Calculated properties

Crystal, Case, Theory, Remark, Result
"free-standing (101)-oriented film of polar orthorhombic HfO2 (Pmn21, 6 cation layers thick)", "indexed on a 3.4 × 5.1 × 3.8 Å cell, with 1 × (OH⁻ added on the positive face and H⁺ added on the negative face) per 26 Å² cell, faces named by its polarization as cut", one-shot HSE06 on r²SCAN+rVV10 orbitals and geometries, "not checked against measurements; the film left that phase as it relaxed, and what it became depends on the search; sensitive to the arrangement of H; the k-mesh can miss a band edge", ionisation potential at the positive polar surface 7.57 eV; ionisation potential at the negatively polarised face 7.14 eV; EA (positive polar face) 2.64 eV; EA (negative polar face) 2.21 eV; computed energy band gap (counting any surface states) 4.93 eV
a free-standing (110) film of 8 cation layers cut from tetragonal (P42/nmc) Hf0.5Zr0.5O2, "indexed on a 3.6 × 3.6 × 5.2 Å cell, Hf and Zr in alternate planes, with 2 H2O taken up on each face per 26 Å² cell", one-shot HSE06 on r²SCAN+rVV10 orbitals and geometries, not checked against measurements; it may have no barrier to the lower form; sensitive to the arrangement of H; only metastable; the k-mesh can miss a band edge, IP (average of both sides) 6.70 eV; χ (mean of both faces) 0.61 eV; computed energy band gap (counting any surface states) 6.09 eV
unsupported 6-cation-layer ZrO2 (001) slab cleaved from the tetragonal P42/nmc phase, "orientation given for a 3.6 × 3.6 × 5.2 Å bulk cell, 1 × 2 nitrogen atoms replacing 1 × 3 oxygen atoms per 26 Å² cell on each face", r²SCAN+rVV10, the same calculation in HSE06 missed its lab check; it may have no barrier to the lower form; only metastable; the k-mesh can miss a band edge, average bulk-referenced IP of the two surfaces 6.14 eV
"anatase TiO2 (001) (bulk I41/amd, free-standing slab, 3 cation layers)", adsorbate-free, r²SCAN+rVV10, the same calculation in HSE06 missed its lab check; the k-mesh can miss a band edge, average bulk-referenced IP of the two surfaces 7.28 eV